Simulation summary

At the ωB97X-D3(BJ) level, the reactant complex of the gas-phase abstraction MoI4 + SiCl3 → MoI3 + SiCl3I (quartet) shows a d(Mo–I) for the bond broken by the reaction of 2.54 Å, a Mayer bond order (MBO) of the Mo–I bond cleaved during the reaction of 1.23, a r(Si–I) for the bond made in the reaction of 3.25 Å and a Si-I Mayer bond order (bond formed by the reaction) of 0.12. According to ωB97X-D3(BJ), the TS of the protolysis MoI₄(g) + H₂O₂(g) → Mo(OOH)I₃(g) + HI(g) (on the triplet potential energy surface) has an interatomic distance R(Mo-I) of the cleaving bond of 2.86 Å, a Mo–I Mayer BO (bond being broken) of 0.62, an interatomic distance R(H-O) of the cleaving bond of 1.46 Å, a H–O Mayer BO (bond being broken) of 0.21, a r_Mo–O (forming bond) of 2.04 Å and a Mayer bond order (MBO) of the Mo–O bond being formed of 0.93.